First-principles data

1. Hg2Mg2STe3 (R3m): DFT (PBEsol) D_calc 5.715 g/cm³, avg. NN distance rNN 2.672 Å, unit-cell edge length a 4.479 Å, lattice constant c 43.39 Å, average nearest-neighbor distance at the 4-coordinate Mg site 2.722 Å
2. B5InP3Sb3 (P3m1): DFT (PBEsol) lowest zone-centre optic mode frequency (negative when imaginary) 23.86 cm-1
3. KNa2P (Fm-3m): HSE12 (remark: without LO-TO splitting) highest-frequency Γ mode without LO–TO splitting 171 cm-1
4. Ta2TiW4 (R-3m): hybrid DFT (HSE06) (remark: without LO-TO splitting) highest-frequency Γ mode without LO–TO splitting 280 cm-1
5. Al3Cu2Ir (Cmmm): hybrid DFT (HSE06) computed band-gap energy 0.0 eV
6. Au2CsRbSe4Te2 (C2): DFT (r2SCAN) CBM effective mass 0.42 m_e
7. K3PS4 (I-43m): DFT (PBEsol) (remark: without LO-TO splitting) highest-frequency Γ mode without LO–TO splitting 508 cm-1
8. Pb3GeS3Se (Pmmm): hybrid DFT (HSE06) computed band-gap energy 0.3 eV
9. NaAgYInI6 (R3), +2% biaxial strain in the (0001) plane: DFT (r2SCAN) total energy per atom referenced to zero strain 2.219 meV atom⁻¹, mean in-plane stress (negative in compression) 0.449 GPa
10. AsFe4P (Imma): vdW-DF2 (remark: not the ground state) enthalpy of formation 0.0 eV atom⁻¹
11. In2N4ScY (P4mm): DFT (PBEsol) bulk modulus 178 GPa
12. AsP3Te6 (Cm): HSE06+D3(BJ) computed band-gap energy 0.4 eV